{"formula": "PdPtAu6", "sg": "P4/mmm, tetragonal", "xc": "r²SCAN", "states at the Fermi level per eV per atom of its element (Pd 4d)": 0.25, "states at the Fermi level per eV per atom of its element (Pt 5d)": 0.33, "states at the Fermi level per eV per atom of its element (Au 5d)": 0.15}
{"formula": "Ti9ZnIn2", "sg": "P4/mmm, tetragonal", "xc": "r²SCAN", "states at the Fermi level per eV per atom of its element (Ti 3d)": 0.70, "states at the Fermi level per eV per atom of its element (Zn 3d)": 0.019, "states at the Fermi level per eV per atom of its element (In 5s)": 0.013, "states at the Fermi level per eV per atom of its element (In 5p)": 0.17}
{"formula": "HfNiPtCu", "sg": "I-4m2, tetragonal", "xc": "r²SCAN", "states at the Fermi level per eV per atom of its element (Hf 5d)": 0.58, "states at the Fermi level per eV per atom of its element (Ni 3d)": 0.23, "states at the Fermi level per eV per atom of its element (Pt 5d)": 0.12, "states at the Fermi level per eV per atom of its element (Cu 3d)": 0.097}
{"formula": "Mg2Ag3Ga2", "sg": "C2/m, monoclinic", "xc": "r²SCAN", "states at the Fermi level per eV per atom of its element (Ag 4d)": 0.041, "states at the Fermi level per eV per atom of its element (Ga 4s)": 0.039, "states at the Fermi level per eV per atom of its element (Ga 4p)": 0.47}
{"formula": "Nb2Pd8Ga", "sg": "Immm, orthorhombic", "xc": "r²SCAN", "states at the Fermi level per eV per atom of its element (Nb 4d)": 1.00, "states at the Fermi level per eV per atom of its element (Pd 4d)": 0.19, "states at the Fermi level per eV per atom of its element (Ga 4s)": 0.029, "states at the Fermi level per eV per atom of its element (Ga 4p)": 0.17}
{"formula": "CaCu2Ga5", "sg": "Immm, orthorhombic", "xc": "r²SCAN", "states at the Fermi level per eV per atom of its element (Ca 3d)": 0.21, "states at the Fermi level per eV per atom of its element (Cu 3d)": 0.082, "states at the Fermi level per eV per atom of its element (Ga 4s)": 0.071, "states at the Fermi level per eV per atom of its element (Ga 4p)": 0.22}
{"formula": "Ba4AsI2Cl", "sg": "P2/m", "xc": "r2SCAN+rVV10", "states at the Fermi level per eV per atom of its element (Ba 5d)": 0.81, "states at the Fermi level per eV per atom of its element (As 4s)": 0.004, "states at the Fermi level per eV per atom of its element (As 4p)": 0.059, "states at the Fermi level per eV per atom of its element (I 5p)": 0.037, "states at the Fermi level per eV per atom of its element (Cl 3p)": 0.028}
{"formula": "Y2NiIrAl", "sg": "Imm2, orthorhombic", "xc": "r²SCAN", "states at the Fermi level per eV per atom of its element (Y 4d)": 0.72, "states at the Fermi level per eV per atom of its element (Ni 3d)": 0.50, "states at the Fermi level per eV per atom of its element (Ir 5d)": 0.46, "states at the Fermi level per eV per atom of its element (Al 3p)": 0.79}
{"formula": "Ag2HgSnTe2S2", "sg": "Fmm2, orthorhombic", "xc": "r2SCAN+rVV10", "states at the Fermi level per eV per atom of its element (S 3p)": 0.003}
{"formula": "Ca2AgAl", "sg": "P4/mmm, tetragonal", "xc": "r²SCAN", "states at the Fermi level per eV per atom of its element (Ca 3d)": 0.48, "states at the Fermi level per eV per atom of its element (Ag 4d)": 0.054, "states at the Fermi level per eV per atom of its element (Al 3p)": 0.92}
{"formula": "Ag2Au6Zn3", "sg": "C2/m, monoclinic", "xc": "r²SCAN", "states at the Fermi level per eV per atom of its element (Ag 4d)": 0.043, "states at the Fermi level per eV per atom of its element (Au 5d)": 0.059, "states at the Fermi level per eV per atom of its element (Zn 3d)": 0.005}
{"formula": "Mg8Pt2In", "sg": "C2/m, monoclinic", "xc": "r²SCAN", "states at the Fermi level per eV per atom of its element (Pt 5d)": 0.12, "states at the Fermi level per eV per atom of its element (In 5s)": 0.051, "states at the Fermi level per eV per atom of its element (In 5p)": 0.66}
{"formula": "Sr2AgSi2", "sg": "C2/m, monoclinic", "xc": "r²SCAN", "states at the Fermi level per eV per atom of its element (Sr 4d)": 0.41, "states at the Fermi level per eV per atom of its element (Ag 4d)": 0.070, "states at the Fermi level per eV per atom of its element (Si 3p)": 0.61}
{"formula": "Ga5Al", "sg": "Cmmm", "xc": "r²SCAN", "states at the Fermi level per eV per atom of its element (Ga 4s)": 0.11, "states at the Fermi level per eV per atom of its element (Ga 4p)": 0.21, "states at the Fermi level per eV per atom of its element (Al 3p)": 0.20}
{"formula": "CuAuTe2", "sg": "I-42d, tetragonal", "xc": "r2SCAN+rVV10", "states at the Fermi level per eV per atom of its element (Cu 3d)": 0.32, "states at the Fermi level per eV per atom of its element (Au 5d)": 0.33, "states at the Fermi level per eV per atom of its element (Te 5s)": 0.017, "states at the Fermi level per eV per atom of its element (Te 5p)": 0.91}
{"formula": "Ca2SnBi6", "sg": "C2/m", "xc": "r2SCAN+rVV10", "states at the Fermi level per eV per atom of its element (Ca 3d)": 0.26, "states at the Fermi level per eV per atom of its element (Sn 5s)": 0.097, "states at the Fermi level per eV per atom of its element (Sn 5p)": 0.27, "states at the Fermi level per eV per atom of its element (Bi 6s)": 0.024, "states at the Fermi level per eV per atom of its element (Bi 6p)": 0.40}
{"formula": "Sc5Bi3", "sg": "P6_3/mcm, hexagonal", "xc": "r²SCAN", "states at the Fermi level per eV per atom of its element (Sc 3d)": 0.87, "states at the Fermi level per eV per atom of its element (Bi 6s)": 0.004, "states at the Fermi level per eV per atom of its element (Bi 6p)": 0.052}
{"formula": "Sr3MgMn2O7", "sg": "Pmm2, orthorhombic", "xc": "r2SCAN+U", "states at the Fermi level per eV per atom of its element (Sr 4d)": 0.005, "states at the Fermi level per eV per atom of its element (Mn 3d)": 0.16, "states at the Fermi level per eV per atom of its element (O 2p)": 0.042}
{"formula": "Zr2IrCu", "sg": "Pmc2_1, orthorhombic", "xc": "r²SCAN", "states at the Fermi level per eV per atom of its element (Zr 4d)": 0.87, "states at the Fermi level per eV per atom of its element (Ir 5d)": 0.21, "states at the Fermi level per eV per atom of its element (Cu 3d)": 0.091}
{"formula": "Mo3NiPtN", "sg": "P2_13, cubic", "xc": "r²SCAN", "states at the Fermi level per eV per atom of its element (Mo 4d)": 0.32, "states at the Fermi level per eV per atom of its element (Ni 3d)": 0.34, "states at the Fermi level per eV per atom of its element (Pt 5d)": 0.18, "states at the Fermi level per eV per atom of its element (N 2p)": 0.070}
{"formula": "BaSrAg2Zn2", "sg": "P-3m1, trigonal", "xc": "r²SCAN", "states at the Fermi level per eV per atom of its element (Ba 5d)": 0.87, "states at the Fermi level per eV per atom of its element (Sr 4d)": 0.71, "states at the Fermi level per eV per atom of its element (Ag 4d)": 0.029, "states at the Fermi level per eV per atom of its element (Zn 3d)": 0.004}
{"formula": "Cr2NiRh", "sg": "P4/mmm, tetragonal", "xc": "r²SCAN", "states at the Fermi level per eV per atom of its element (Cr 3d)": 0.81, "states at the Fermi level per eV per atom of its element (Ni 3d)": 0.48, "states at the Fermi level per eV per atom of its element (Rh 4d)": 0.62}
{"formula": "Ba3Pd4Bi2As2", "sg": "P-3m1, trigonal", "xc": "r2SCAN+rVV10", "states at the Fermi level per eV per atom of its element (Ba 5d)": 0.27, "states at the Fermi level per eV per atom of its element (Pd 4d)": 0.32, "states at the Fermi level per eV per atom of its element (Bi 6s)": 0.031, "states at the Fermi level per eV per atom of its element (Bi 6p)": 0.80, "states at the Fermi level per eV per atom of its element (As 4s)": 0.018, "states at the Fermi level per eV per atom of its element (As 4p)": 0.46}
{"formula": "CoSc6Te5", "sg": "C2/m", "xc": "r2SCAN+rVV10", "states at the Fermi level per eV per atom of its element (Co 3d)": 0.040, "states at the Fermi level per eV per atom of its element (Sc 3d)": 0.29, "states at the Fermi level per eV per atom of its element (Te 5s)": 0.002, "states at the Fermi level per eV per atom of its element (Te 5p)": 0.031}
{"formula": "NiRhZnIn", "sg": "F-43m", "xc": "r²SCAN", "states at the Fermi level per eV per atom of its element (Ni 3d)": 0.72, "states at the Fermi level per eV per atom of its element (Rh 4d)": 0.65, "states at the Fermi level per eV per atom of its element (Zn 3d)": 0.009, "states at the Fermi level per eV per atom of its element (In 5s)": 0.034, "states at the Fermi level per eV per atom of its element (In 5p)": 0.39}
{"formula": "LaMg8Ag4", "sg": "I4/mmm, tetragonal", "xc": "r²SCAN", "states at the Fermi level per eV per atom of its element (La 5d)": 2.04, "states at the Fermi level per eV per atom of its element (La 4f)": 0.12, "states at the Fermi level per eV per atom of its element (Ag 4d)": 0.048}
{"formula": "La3Ta2P2N4", "sg": "I4/mmm, tetragonal", "xc": "r²SCAN", "states at the Fermi level per eV per atom of its element (La 5d)": 0.11, "states at the Fermi level per eV per atom of its element (La 4f)": 0.044, "states at the Fermi level per eV per atom of its element (Ta 5d)": 0.36, "states at the Fermi level per eV per atom of its element (P 3p)": 0.13, "states at the Fermi level per eV per atom of its element (N 2p)": 0.029}
{"formula": "Pd7Ge", "sg": "Fm-3m, cubic", "xc": "r²SCAN", "states at the Fermi level per eV per atom of its element (Pd 4d)": 1.26, "states at the Fermi level per eV per atom of its element (Ge 4s)": 0.15, "states at the Fermi level per eV per atom of its element (Ge 4p)": 0.13}
{"formula": "Y3RuIn", "sg": "Fmmm, orthorhombic", "xc": "r²SCAN", "states at the Fermi level per eV per atom of its element (Y 4d)": 0.54, "states at the Fermi level per eV per atom of its element (Ru 4d)": 0.21, "states at the Fermi level per eV per atom of its element (In 5s)": 0.023, "states at the Fermi level per eV per atom of its element (In 5p)": 0.29}
{"formula": "BaSrRh4Sn2", "sg": "P-6m2, hexagonal", "xc": "r²SCAN", "states at the Fermi level per eV per atom of its element (Ba 5d)": 0.16, "states at the Fermi level per eV per atom of its element (Sr 4d)": 0.13, "states at the Fermi level per eV per atom of its element (Rh 4d)": 0.78, "states at the Fermi level per eV per atom of its element (Sn 5s)": 0.031, "states at the Fermi level per eV per atom of its element (Sn 5p)": 0.49}
{"formula": "TaReSi", "sg": "Ima2, orthorhombic", "xc": "r²SCAN", "states at the Fermi level per eV per atom of its element (Ta 5d)": 0.37, "states at the Fermi level per eV per atom of its element (Re 5d)": 0.33, "states at the Fermi level per eV per atom of its element (Si 3p)": 0.044}
{"formula": "NaCu2HgCl6", "sg": "C2/c, monoclinic", "xc": "r2SCAN+U+rVV10", "states at the Fermi level per eV per atom of its element (Cu 3d)": 0.70, "states at the Fermi level per eV per atom of its element (Hg 5d)": 0.022, "states at the Fermi level per eV per atom of its element (Cl 3p)": 0.13}